Simulation summary

r2SCAN predicts that a Ga atom (bonded to 4 O; 3.34 Å from the defect) at interstitial H (charge +1; as a hydroxyl; nearest metals In at 2.5 Å, In at 2.5 Å, Zn at 2.6 Å, In at 2.7 Å and In at 2.7 Å) in amorphous InGaZnO4 of low density (4.75 g/cm³) (remark: not checked against measurements; a learned potential made the glass; without the cell's charged background, about 0.2 eV higher per unit of positive charge; with the core hole its sign may differ) has an initial-state chemical shift of the Ga 1s binding energy from its mean in the defect-free film of 0.25 eV and an initial-state Ga 1s core-level shift (CLS) from the same atom's binding energy in the pristine structure of 0.32 eV.